Calculated properties

Within HSE06 with spin-orbit coupling where it matters, over all directions, Sc2In4O9 (P-3c1) is found to have an electron effective mass m* of 0.33 m_0.
Within HSE06 with spin-orbit coupling where it matters, over all directions, clinopyroxene CaZnGe2O6 is found to have an electron effective mass m* of 0.36 m_0.
cubic BaZrO3 (Pm-3m) was studied in r2SCAN+rVV10, where its electron effective mass m* equals 0.55 m_0.
LiNbO3-type ZnSnO3 was studied in HSE06 with spin-orbit coupling where it matters, over all directions, where its electron effective mass m* equals 0.24 m_0.
Within HSE06 with spin-orbit coupling where it matters, over all directions, Mg2Ga2O5 (R3m) is found to have an electron effective mass m* of 0.30 m_0.
Within r2SCAN+rVV10, orthorhombic HoMnO3 is found to have an electron effective mass m* of 1.52 m_0.
Ag2SiF6 (C2/m) was studied in r2SCAN+rVV10, where its electron effective mass m* equals 0.55 m_0.
Within r2SCAN+rVV10, without spin-orbit coupling, over all directions, CsSmCdSe3 (Cmcm) is found to have an electron effective mass m* of 0.55 m_0.
BiGeTe3 (R-3) was studied in r2SCAN+rVV10, where its electron effective mass m* equals 0.14 m_0.
Within HSE06 with spin-orbit coupling where it matters, over all directions, Ba3ZnO4 (R-3c) is found to have an electron effective mass m* of 0.93 m_0.
Cu2CdO4 (I4_1/a) was studied in r2SCAN, without spin-orbit coupling, over all directions, where its electron effective mass m* equals 1.99 m_0.
Within r2SCAN+rVV10, Ga2Si2O7 (P2_1/c) is found to have an electron effective mass m* of 0.41 m_0.
Zn2AlO2N (Cmc2_1) was studied in HSE06 with spin-orbit coupling where it matters, over all directions, where its electron effective mass m* equals 0.31 m_0.
Within r2SCAN, over all directions, chalcopyrite MgGeP2 is found to have an electron effective mass m* of 0.48 m_0.
ordered inverse spinel Zn2TiO4 was studied in HSE06 with spin-orbit coupling where it matters, over all directions, where its electron effective mass m* equals 1.79 m_0.
CuCd2GaTe4 (I-42m) was studied in r2SCAN+rVV10, without spin-orbit coupling, over all directions, where its electron effective mass m* equals 0.09 m_0.